Sc2VAsO8 (I-4), +2% uniaxial strain along [001] by MACE-MPA-0 (machine-learned potential) -> energy relative to the unstrained cell 1.731 meV/atom, uniaxial stress, positive in tension 2.473 GPa
27H-SiC, uniaxial strain ∥ [11-20]: +1% by DD-RSH-CAM -> calculated band gap 2.94 eV; vs experiment: unstrained SiC (hexagonal, P63mc): band gap = 3.26 eV
AlGa₃BP₅ (R3m) by PBEsol -> elastic Debye temperature 490.5 K, hole mass (harmonic mean over directions) 0.251 m_e
CoV (Pm-3m), -0.5% uniaxial strain along [110] by PBEsol -> density of states within about 0.2 eV of the Fermi level 1.085 states/eV per atom, mean Fermi velocity 2.570 10⁵ m/s, spin polarisation near the Fermi level 67.08 %, largest spin moment on one atom 1.175 μB, magnetocrystalline anisotropy (positive for an easy axis) -0.001 meV/atom, magnetocrystalline anisotropy per volume (positive for an easy axis) -0.010 MJ/m³